Simulation summary

Compound & Symmetry & Method & Result \\
\hline
TiHf$_2$O$_6$ & Immm, #71 & SevenNet-l3i5 (machine-learned potential) & atomic volume 10.4 Å³/atom \\
ZnCdS$_2$ & P3m1, #156 & PBE+D3(BJ) & Voigt–Reuss–Hill shear modulus 23.25 GPa; Hill-averaged Young's modulus 62.74 GPa; C$_{11}$ 96.97 GPa; C$_{12}$ 55.62 GPa; C$_{13}$ 48.86 GPa \\